Simulation summary

crystal, case, functional, remark, energy of the +2/0 transition level relative to the valence-band edge of Al₀.₂₅Ga₀.₇₅N [eV]
Ga-site vacancy close to the interface of SiO₂ on the polar Al₀.₂₅Ga₀.₇₅N faces, "Al₀.₂₅Ga₀.₇₅N side of interface 2, the N-face (0001̄) of Al₀.₂₅Ga₀.₇₅N facing SiO₂, 3.9 Å in, 4 N neighbours", r²SCAN, one site in one model; the defect moves or rebonds away from this site; the same calculation in HSE06 missed its lab check, 0.62